DFT results

formula & space group & system & method & remark & result \\
\hline
SiMe2Cl2 adsorbed on Ru(0001), with a quarter layer of O in hcp hollows (2×2) & - & coverage 0.99 per nm², reacted: split into SiC2H6Cl (on O and Ru) and Cl (on Ru), 1 Si-Cl bond opened & vdW-DF2 & not checked against measurements; other products may be lower & reactive adsorption energy relative to the gas-phase molecule (negative = exothermic) -1.51 eV \\
the reaction SiF3I* → SiF3* + I* on Si-terminated TaSi2(10-12) & - & - & rev-vdW-DF2 & this method missed its lab check & activation barrier relative to the adsorbed reactant 0.23 eV; apparent activation barrier, referenced to the gas-phase reactant -0.12 eV \\
isolated neutral Mg–Ca atom pair & - & lowest-energy state found, μ > 0 for Ca(δ+) polarity & scalar-relativistic r²SCAN & - & dipole moment at R = 2.6 Å 1.66 D; dipole moment at R = 2.8 Å 1.96 D; dipole moment at R = 3 Å -0.27 D; dipole moment at R = 3.25 Å -0.21 D; dipole moment at R = 3.5 Å -0.13 D \\
gaseous [MnI2]2 & - & - & ωB97M-V//PBE0-D3(BJ) & spin-contaminated; a ground state's spin is unsure & multiplicity (2S + 1) of the ground state 1 \\
low quartz (silicon(IV) oxide) & - & pair made of an oxygen interstitial and an arsenic atom occupying a silicon lattice site, charge 0, spin 1/2, about C1 symmetry, nucleus: Si with 4 O at 1.61 to 1.62 Å, 2.98 Å from the atom with the most spin & r²SCAN on HSE06 geometries & - & Voronoi spin population of the atom -0.003 electrons \\
an N dangling bond (backed by two Si) near the interface of Si3N4 on the polar faces of Al0.25Ga0.75N & - & 2.4 Å into the amorphous Si3N4 from interface 2, the N face, (000-1), of Al0.25Ga0.75N against Si3N4, total charge 0, reaction: N• + H2 → N-H + H & r²SCAN + transition-state theory with a kT/h prefactor & one path at one site in one model; an end point may not be fully relaxed; not checked against measurements & log10(k$_{forward}$ [s⁻¹]), ZPE included, at 125 °C 3.0; log10(k$_{forward}$ [s⁻¹]), ZPE included, at 400 °C 7.3 \\
bare TiSi$_2$(001) in the C54 phase & - & tetrakis(dimethylamido)hafnium adsorbed on a full inhibitor layer of butanal (bound by butanal → C4H7O* + H*; 3.8 per nm²), slab cell with a surface area of 1.57 nm² & transition-state theory on optB88-vdW//r²SCAN+rVV10 & not checked against measurements; the inhibitors move aside, over an unknown barrier; the slab has a lower form; with estimated vibrations & activation energy of non-dissociative desorption at 250 °C (Arrhenius) 1.18 eV; decadic logarithm of the molecular desorption rate constant in s⁻¹ at 150 °C 5.0; decadic logarithm of the molecular desorption rate constant in s⁻¹ at 250 °C 7.7; decadic logarithm of the molecular desorption rate constant in s⁻¹ at 350 °C 9.5 \\
reaction Mo((CH3)3CN)2(N(CH3)2)(NH)* + H* → Mo((CH3)3CN)2(NH)* + HN(CH3)2* on Mo/N-terminated β-Mo2N(001) & - & - & RPBE//rev-vdW-DF2 & the program warned about an electronic state; the saddle is only one stage's, and another may be higher; DFT didn't follow the whole path & activation energy E$_a$ (reference: reactants adsorbed separately) 1.59 eV \\
zinc-blende GaP & F-43m & vacancy of Ga next to interstitial H, in its lowest form at each charge & HSE06 hybrid DFT & it may have changed its form; not checked against measurements & strain-induced change in formation energy of the defect in charge state -1 with the Fermi level at the valence band maximum, most favourable orientation, (001) biaxial strain of -2% -255 meV \\
gaseous IrCl(PF3)⁻ & - & doublet, anion of: chloro(trifluorophosphine)iridium & ωB97X-D3(BJ) & - & Ir partial atomic charge (Hirshfeld) -0.27 e; Cl partial atomic charge (Hirshfeld) -0.43 e; PF3 Hirshfeld charge -0.30 e; Hirshfeld atomic spin population of iridium 1.02; Hirshfeld atomic spin population of chlorine 0.01; Hirshfeld spin population on the trifluorophosphine ligand -0.03 \\
the gas-phase dissociative ionization e⁻ + GeCl3(OPh) → GeCl2(OPh)⁺ + Cl + 2 e⁻ & - & - & ωB97M-V//ωB97X-D3(BJ) & not checked against measurements & thermodynamic threshold energy at 0 K 11.84 eV \\
hydroxylated wurtzite ZnO(0001) with 5.6×10¹⁴ cm⁻² bridging OH groups & - & reaction OH* + MeSO3H → O3SMe* + H2O (surface group's replacement), lateral cell area of 1.08 nm² & r²SCAN+rVV10 & the polar slab has an unscreened field; the product isn't quite the equation's & d(Zn-O) of the new bond, product 2.16 angstrom \\
zinc at the Σ5 (001) twist grain boundary in face-centered cubic copper & - & optimal segregation site, A = 0.64 nm² per solute atom & r2SCAN meta-GGA & - & distance from the Zn solute to the nearest Cu atom 2.62 angstrom; Q$_{Bader}$(Zn solute) 0.27 e; Voronoi volume of the Zn solute 13.2 Å3 \\
wurtzite gallium mononitride & - & sodium atom occupying a gallium lattice site, charge +1, spin 3/2, about C3v symmetry, nucleus: N with 3 Ga at 1.94 to 1.96 Å and 1 Na at 2.23 Å, with the most spin, mean of 3 alike & HSE06 hybrid DFT & - & isotropic hyperfine parameter A$_{iso}$ of ¹⁴N 8.33 MHz; axial part b of the ¹⁴N hyperfine interaction (A∥ = a$_{iso}$ + 2b) 11.7 MHz; ¹⁴N NQCC 3.94 MHz; quadrupolar asymmetry parameter η$_Q$ 0.03; Voronoi spin population of the atom 0.750 electrons; s contribution to the site's PAW-sphere spin magnetisation 0.019 electrons \\
the reaction Al(C2H5)2(acac)* → Al(C2H5)2* + acac* on Al/Rh-terminated RhAl(110) & - & acac: acetylacetonate & RPBE//rev-vdW-DF2 & only an estimate, as no saddle converged; the reactant is unbound in this method, so this means little & activation barrier relative to the adsorbed reactant 1.08 eV \\
amorphous Ta2O5 with 4.7 OH per nm², carrying the product of O-H* + Ru(dmbd)(CO)3 → O-Ru(CO)3(dmbd·H)* & - & H2 adsorbed, 10 Pa gas pressure, 1.27 nm² cell & transition-state theory on optB88-vdW//r²SCAN+rVV10 & not checked against measurements; one patch of a glass that a learned potential made; the precursor's own reaction is doubtful; the slab has a lower form & log10 θ$_{eq}$ of the intact molecule at 250 °C, neglecting reactions -6.8 \\